DFT results

When Sc substituting for Ta in 2H-TaSe2 (space group P63/mmc) (1 in 8) is calculated with r2SCAN+D3(BJ), the lattice constant a is 3.480 Å, the lattice constant c is 13.00 Å, the mean distance from the doped site to its 6 nearest neighbours is 2.661 Å and the change in volume per atom is 2.075 %.
We ran r2SCAN+SOC on a Si-on-As substitution (Si_As) in In₂AlN₂As (space group P3m1) (sublattice concentration 1/4) and found that its density of states within about 0.4 eV of the Fermi level is 0.110 states/eV per atom.
We ran DFT-PBEsol on a (010) film of PtCoGe (about 9 Å thick (on the ordered crystal's own axes)) and found that its work function is 5.0 eV.
When a thin (100)-oriented layer of SrPd₂Sb₂ (roughly 14 Å in thickness, outermost Pd sites occupied by Pt) is calculated with DFT-HSE06, the theoretical band gap is 0.0 eV.
When the (010) surface plane of Cd₃SSe₂ (space group Cc) (12.7-Å-thick slab) is calculated with DFT-HSE06, the theoretical smallest direct gap is 2.098 eV.
When RuPdAl₂ (space group Cmmm) is calculated with DFT-PBEsol, the volume is 14 Å³/atom.
We ran DFT (LDA) on a Mo-on-Ru substitution (Mo_Ru) in Ru₂ZnO₆ (space group P4₂/mnm) (sublattice concentration 1/8) (remark: doubtful: the average over energy may be far from the value at the Fermi level itself, and can even change the other way) and found that its density of states within about 0.4 eV of the Fermi level is 0.538 states/eV per atom.
When TaNbAu₂ (space group Cmm2) is calculated with PET-OMat-S (machine-learned potential), the volume is 18 Å³/atom.
We ran DFT-HSE06 on LuAlH4F2 (space group I4/mmm) and found that its energy of formation is -1.4 eV/atom.
Experiment gives bulk Ti3Co (phase not stated) a band gap of 0 eV (a metal, no gap). We ran DFT-HSE06 on the (100) surface plane of Ti₃Co (space group Imm2) (8.6-Å-thick slab) and found that its theoretical band gap is 0.0 eV.
When InSb₃Se₆ (space group P2₁/m) is calculated with N12 (remark: doubtful: it includes the strain energy of another functional's geometry), the energy of formation is -0.3 eV/atom.
When a Mn-on-Co substitution (Mn_Co) in L12-ordered CoPt₃ (sublattice concentration 1/8) is calculated with DFT-r2SCAN, the lattice constant a is 3.876 Å, the mean distance from the doped site to its 12 nearest neighbours is 2.754 Å and the change in volume per atom is 0.457 %.